Calculated properties

Compound & Space group & Case & Functional & Remark & Net spin moment of the cell [μB] & Largest spin moment on one atom [μB] \\
\hline
orthorhombic CuGeO$_{3}$ & - & substitutional fluorine on the oxygen site (3-fold site), 1/18 substitution & N12 & not the ground state; doubtful: the moment doesn't fit the electron count, so bands are partly filled on this k-mesh & 4.343 & 0.560 \\
Ca$_{2}$Ru$_{3}$O$_{8}$ & #1 & substitutional nitrogen on the oxygen site (site 7 of 8), 1/16 substitution & r²SCAN & - & 4.998 & 1.320 \\